Task: estimate the GAM result for a Ta$_{5}$Ga$_{3}$(101) slab in I4/mcm (11.3 Å thick film).
Answer: theoretical band gap 0.0 eV

Task: estimate the r2SCAN+rVV10 result for the CoAlF6 (10-10) surface in R-3, no. 148 (t_film = 7.2 Å) (remark: doubtful: it includes the strain energy of another functional's geometry).
Answer: surface energy per unit area 0.7 J/m²